Calculated properties

When ScInGaN₃ (P3m1) is calculated with RPBE, the calculated largest spacing between adjacent energy levels near the Fermi level is 1.695 eV and the calculated energy gap between occupied and unoccupied states is 1.695 eV.
We ran HSE06 on a neutral missing O atom (v_O) (site 2 of 3) in KLaTi₂O₆ (Amm2) (40-atom host supercell) (remark: doubtful: the moment doesn't fit the electron count, so bands are partly filled on this k-mesh) and found that its calculated largest spacing between adjacent energy levels near the Fermi level is 3.000 eV, its calculated energy gap between occupied and unoccupied states is 0.000 eV, its total spin magnetic moment of the cell is 1 μB and its largest on-site spin moment is 0.079 μB.